Ba₂AgAuO₄ (space group C2/m, #12) by r2SCAN+D4 (remark: doubtful: the cell and its end members may not have kept one structure) → BaAuO₂–BaAgO₂ mixing energy (C2/m endmembers as reference) 54.26 meV per atom